Q: What does r²SCAN give for NbO₂ (P2₁/c)?
A: The ρλ product is 21.8 10⁻¹⁶ Ω m², the resistivity × electron MFP, best axis is 17.4 10⁻¹⁶ Ω m², the ρλ along the worst axis is 32.8 10⁻¹⁶ Ω m² and the signed spin polarisation of the current (majority +, minority −) is 0.00 %.

Q: What does r²SCAN give for Pr₂₃Os₇Tl₄ (P6₃mc)?
A: The ρλ product is 70.6 10⁻¹⁶ Ω m², the resistivity × electron MFP, best axis is 55.0 10⁻¹⁶ Ω m², the ρλ along the worst axis is 82.3 10⁻¹⁶ Ω m² and the signed spin polarisation of the current (majority +, minority −) is 0.00 %.

Q: What does r²SCAN give for Fe₄Co₄Al₅Si₃ (P4̄3m)?
A: The ρλ product is 24.2 10⁻¹⁶ Ω m², the resistivity × electron MFP, best axis is 24.2 10⁻¹⁶ Ω m², the ρλ along the worst axis is 24.2 10⁻¹⁶ Ω m² and the signed spin polarisation of the current (majority +, minority −) is 0.00 %.

Task: estimate the r²SCAN result for Sr21La6O26 (I4/mmm).
Answer: ρλ product 39.9 10⁻¹⁶ Ω m², resistivity × electron MFP, best axis 37.1 10⁻¹⁶ Ω m², ρλ along the worst axis 46.7 10⁻¹⁶ Ω m² and signed spin polarisation of the current (majority +, minority −) 0.00 %

Task: estimate the GGA-PBEsol result for MgTa₇O₁₂ (R3).
Answer: ρλ product 60.1 10⁻¹⁶ Ω m², resistivity × electron MFP, best axis 46.1 10⁻¹⁶ Ω m², ρλ along the worst axis 153.6 10⁻¹⁶ Ω m² and signed spin polarisation of the current (majority +, minority −) 0.00 %

Task: estimate the r²SCAN result for AuGe₅Te₄ (R3̄m).
Answer: ρλ product 18.1 10⁻¹⁶ Ω m², resistivity × electron MFP, best axis 16.4 10⁻¹⁶ Ω m², ρλ along the worst axis 19.0 10⁻¹⁶ Ω m² and signed spin polarisation of the current (majority +, minority −) 0.00 %

Q: What does GGA-PBEsol give for LiCu₁₂Al₁₆ (I4̄3m)?
A: The ρλ product is 14.1 10⁻¹⁶ Ω m², the resistivity × electron MFP, best axis is 14.1 10⁻¹⁶ Ω m², the ρλ along the worst axis is 14.1 10⁻¹⁶ Ω m² and the signed spin polarisation of the current (majority +, minority −) is 0.00 %.

Q: What does r²SCAN give for VO₂ (P3̄m1)?
A: The ρλ product is 27.3 10⁻¹⁶ Ω m², the resistivity × electron MFP, best axis is 18.7 10⁻¹⁶ Ω m², the ρλ along the worst axis is 373.5 10⁻¹⁶ Ω m² and the signed spin polarisation of the current (majority +, minority −) is 100 %.

Task: estimate the r²SCAN result for NbTeS₄ (P2₁/c).
Answer: ρλ product 37.7 10⁻¹⁶ Ω m², resistivity × electron MFP, best axis 19.6 10⁻¹⁶ Ω m² and signed spin polarisation of the current (majority +, minority −) 0.00 %

Q: What does r²SCAN give for YTe₃ (Cmcm)?
A: The ρλ product is 21.1 10⁻¹⁶ Ω m², the resistivity × electron MFP, best axis is 13.8 10⁻¹⁶ Ω m² and the signed spin polarisation of the current (majority +, minority −) is 0.00 %.

Q: What does r2SCAN+rVV10 give for K₂HfTe₂Cl (P3̄m1)?
A: The ρλ product is 34.8 10⁻¹⁶ Ω m², the resistivity × electron MFP, best axis is 23.2 10⁻¹⁶ Ω m² and the signed spin polarisation of the current (majority +, minority −) is 4 %.

Q: What does r²SCAN give for CdIn (I4₁md)?
A: The ρλ product is 11.9 10⁻¹⁶ Ω m², the resistivity × electron MFP, best axis is 11.6 10⁻¹⁶ Ω m², the ρλ along the worst axis is 12.6 10⁻¹⁶ Ω m² and the signed spin polarisation of the current (majority +, minority −) is 0.00 %.